Simulation summary

Q: What does DFT-HSE06 give for delafossite AgInO$_2$?
A: The calculated max. energy gap near E$_F$ is 1.626 eV and the calculated E$_{LUMO}$ − E$_{HOMO}$ is 1.626 eV.
In experiments on AgInO2 (R-3m), the band gap is 1.9 eV (α, delafossite).

Task: estimate the DFT-PBEsol result for I substituting for Cl in Rb2MnCl6 [Fm-3m] (1 in 24).
Answer: net spin magnetic moment per cell 12 Bohr magnetons and largest on-site spin moment 2.843 Bohr magnetons

Q: What does DFT-r2SCAN give for a thin (10-10)-oriented layer of ScCoGe (≈11-Å-thick layer with the outermost Sc substituted by Y, indices in the ordered crystal's lattice basis)?
A: The E$_{vac}$ − E$_F$ is 3.2 eV.

Q: What does DFT-r2SCAN give for the Ni$_{\mathrm{Cu}}$ defect (site 1 of 2) in BeCu$_2$SnTe$_4$ [I-4, No. 82] (substitution level 1/8)?
A: The net spin magnetic moment per cell is 1 Bohr magnetons and the largest on-site spin moment is 0.774 Bohr magnetons.

Q: What does mBEEF give for Sb substituting for Mg (site 2 of 2) in Mg6CdZnO8 [Cmmm] (1 in 12) (remark: doubtful: it includes the strain energy of another functional's geometry)?
A: The substitution energy E$_{sub}$ is 7.9 eV.

Task: estimate the DFT-PBEsol result for a neutral Si vacancy (site 3 of 5) in Ge11Si5 [Cm] (48-atom cell) (remark: doubtful).
Answer: net spin magnetic moment per cell 0.418 Bohr magnetons and largest on-site spin moment 0.038 Bohr magnetons

Task: estimate the DFT-PBEsol result for a neutral Ga-on-Ti antisite in Ti2ZnGa [P4/mmm] (32-atom cell, from the pure elements).
Answer: ΔE$_f$ 0.3 eV

Task: estimate the BLYP result for the (010) surface of InAlSe2 [C2/c] (12.1 Å film).
Answer: valence band maximum below the vacuum level 5.2 eV

Q: What does rigid-ion Morse (force field) give for ordered Mg$_{0.75}$Zn$_{0.25}$O [Cm, No. 8]?
A: The volume per atom is 12 Å3/atom.

Task: estimate the WC result for ScO [R-3m].
Answer: calculated band gap 0.0 eV

Task: estimate the DFT-PBEsol result for the S$_{\mathrm{Se}}$ defect in YSeO$_3$F [P2$_1$/c, No. 14] (substitution level 1/4).
Answer: substitution energy E$_{sub}$ -1.0 eV

Q: What does MACE-MPA-0 (machine-learned potential) give for Ti$_2$Fe$_3$Pt$_4$ [C2/m, No. 12]?
A: The arithmetic mean of the Voigt and Reuss shear moduli is 78.71 GPa, the Hill-averaged Young's modulus is 207.4 GPa, the Poisson's ratio ν$_H$ in the Hill approximation is 0.318, the speed of sound (longitudinal, polycrystalline) is 4.707 km s⁻¹, the v$_t$ (polycrystal) is 2.433 km s⁻¹ and the Debye temperature from elastic constants is 332.7 K.